First-principles data

surface reaction MoO((CH3)3CN)(ads) → MoO(ads) + (CH3)3CN(ads) on Mo(110) by RPBE//rev-vdW-DF2 (remark: this method puts whole depositions too far uphill; a ligand is bound by another atom than usual) → reaction energy (each species adsorbed separately) 0.08 eV
the reaction CH3CCHCCH2* → CH3CCHCCH* + H* on Ni/Si-terminated NiSi(111) by optB88-vdW//rev-vdW-DF2 (remark: not checked against measurements) → reaction energy (each species adsorbed separately) -0.22 eV
the reaction PH2* → PH* + H* on Rh(211) by optB88-vdW//rev-vdW-DF2 (remark: not checked against measurements) → reaction energy (each species adsorbed separately) -1.21 eV
bare TiN(100) surface, reaction H2 → H* + H* (on the surface's metal atoms), 1.16 nm² cell by r²SCAN+rVV10 (remark: not checked against measurements) → reaction energy (from the separated reactants to the adsorbed products) 0.34 eV